Simulation summary

compound	system	theory	remark	result
hydroxylated α-cristobalite SiO2(101) (single silanols, 4.9 OH/nm²)	reaction Zn-O-H* + Ti(OMe)4 → Zn-O-Ti(OMe)3* + MeOH (next cycle's ligand exchange; following O-H* + ZnMe2 → O-ZnMe* + CH4 and then O-ZnMe* + H2O → O-Zn(OH)* + CH4; the grafted Zn is bonded to one O and one OH of the surface), cell area 1.63 nm²	r2SCAN+rVV10	this method missed its lab check on barriers	barrier height ΔE‡ referenced to the adsorbed reactant state 0.81 eV; saddle-point energy relative to the reactant asymptote -1.02 eV; reverse activation energy relative to the adsorbed products 0.47 eV; maximum rise in energy from any state to a later one on the full reaction and desorption profile 1.24 eV
Ge(001)-(2×1):Cl	reaction P(SiH3)3(g) + Cl* → P(SiH3)2* + SiH3Cl(g) (exchange with a surface group; the two bonds swap partners) at a surface Ge atom, 2.56 nm² supercell	RPBE//r2SCAN+rVV10	not checked against measurements	forward reaction barrier from the adsorbed state 1.64 eV; ΔE_TS with reactants at infinite separation as reference 2.40 eV; reverse activation energy from the adsorbed products 0.64 eV
Si3N4 (amorphous, surface NH2: 4.3 nm⁻², surface NH: 4.3 nm⁻²)	etch step (*N)3SiF + HF(g) → (*N)2SiF2 + *NH (HF breaking the Si-N back bond), central Si with r(Si–F) = 1.61 Å and r(Si–N) = 1.74, 1.74, 1.75 Å before reaction, scissile bond 1.75 Å, A_cell = 1.16 nm²	rev-vdW-DF2//r2SCAN+rVV10	r2SCAN+rVV10 missed its lab check on barriers; a proton is already shared or passed in the adsorbed state; its edge-sharing tetrahedra may be unusually reactive; one patch of a glass that a learned potential made; one site of one small amorphous model; the surface is metastable, as it has a lower form	ΔE‡ relative to the adsorbed reactants 1.97 eV
fluorinated α-Al2O3 (0001) surface with an F coverage of 10.2 nm⁻²	ligand transfer F* + Si(CH3)3(NMe2) → NMe2* + SiF(CH3)3, which hands NMe2 to a top Al atom (originally bonded to 2 O and 2 F), 1.37 nm² supercell	ωB97M-V//r2SCAN+rVV10	r2SCAN+rVV10 missed its lab check on barriers; the starting site has a lower form	intrinsic barrier from the adsorbed state 1.25 eV; saddle-point energy relative to the separated reactants -0.46 eV; reverse activation energy from the adsorbed products 0.23 eV; effective activation energy E_a,eff (largest uphill climb from any state to a later one, desorption included) 1.39 eV
Si(100)-(2×1), with one H on each dimer atom	reaction Si-H* + Ge(OEt)4 → Si-Ge(OEt)3* + EtOH (ligand exchange on a hydrogen-ended surface), 1.18 nm² cell	HSE06-D3(BJ)//r2SCAN+rVV10	not checked against measurements; crowded by its periodic images	barrier height ΔE‡ referenced to the adsorbed reactant state 1.42 eV; saddle-point energy relative to the reactant asymptote 0.72 eV; reverse activation energy relative to the adsorbed products 1.91 eV; maximum rise in energy from any state to a later one on the full reaction and desorption profile 1.42 eV
bare m-HfO2(-111)	reaction TiCl3* → TiCl2* + Cl* (further dissociation; following TiCl4 → TiCl3* + Cl*; the grafted Ti is bonded to two O of the surface), 1.31 nm² supercell	r2SCAN+rVV10	not checked against measurements	forward reaction barrier, E_a,fwd 0.08 eV; barrier for the reverse reaction 0.18 eV